Calculated properties

| Formula | Symmetry | Case | Theory | Remark | Result |
|---|---|---|---|---|---|
| corundum (Al2O3) | - | complex formed by aluminum-site lanthanum and an aluminum vacancy defect | DFT-HSE06 | La_Al–v_Al(+2) can rearrange into a lower defect; the host may rearrange around La_Al–v_Al(+2); La_Al–v_Al can rearrange into a lower defect; v_Al(+3) can rearrange into a lower defect; the host may rearrange around v_Al(+3); v_Al can rearrange into a lower defect | E_b for E_F at the VBM (positive if bound) 0.62 eV |
| Ca3SeS2 | P-3m1 | N on S's site | r2SCAN with HSE06 band edges | - | emission FWHM at room temperature for electron capture in charge state 0 0.51 eV |
| BaCrF5(110) | P212121 | terminated by a half layer of F, with a half layer of F and F beneath | r2SCAN+U | - | E − E_VBM of occupied surface states 0.72 eV; energy separation of unfilled surface states below the conduction-band bottom 1.20 eV; isotropic part of the surface stress tensor (positive for tension) 0.6 N/m |
| Ta3Zn2N(110) | P4132 | terminated by 2 Ta, with 2 Zn beneath | DFT-r2SCAN | - | outward relaxation of surface Ta atoms relative to the slab center -0.17 angstrom |
| LaCuZnP2(10-13) | P3m1 | ZnP-terminated, with La beneath and, on the other side, P-terminated, with Cu beneath | DFT-r2SCAN | - | γ_avg 0.76 J/m²; directionally averaged mean tensile surface stress f 0.0 N/m |
| BAs | F-43m | Sn migration by the interstitial mechanism, zinc-blende, charge 0 | DFT-HSE06 | - | ΔE_m for 3D migration 2.85 eV |
| ZnBeSe2 | Pmc21 | (100) surface, ending in BeSe over ZnSe, from the bulk band edges | DFT-HSE06 | - | electron affinity 2.85 eV |
| BaMnB2O5 | P21/c | (001) surface, ending in Mn over O | r2SCAN+U | - | E − E_VBM of occupied surface states 0.34 eV; energy separation of unfilled surface states below the conduction-band bottom 0.50 eV; isotropic part of the surface stress tensor (positive for tension) 0.3 N/m |
| ferroelectric orthorhombic HfO2 | - | complex formed by hafnium-site aluminum and hafnium-site yttrium | PBE0 | the host may rearrange around Al_Hf–Y_Hf(+1) | donor level (1+/0) above E_v 0.89 eV |
| BaCu2GeSe4 | P3121 | selenium-site fluorine, on the 6c site with fractional coordinates (0.04, 0.53, 0.05) | DFT-HSE06 | - | transition level (1+/1−) above E_v 0.97 eV; transition level (1+/1−) below E_c 0.70 eV |
| cubic SrTiO3 | Pm-3m | strontium-site lanthanum | DFT-HSE06 | further charges may be stable; The perfect crystal gains by a distortion that a defect or a carrier set off in another calculation, so it is probably unstable at 0 K, and these numbers are for the undistorted form | donor level (1+/0) above E_v 3.34 eV; donor ionization energy (1+/0) 0.00 eV |
| AlZr3N2 | P63/mmc | - | DFT-r2SCAN | - | formation energy per atom -1.44 eV atom⁻¹ |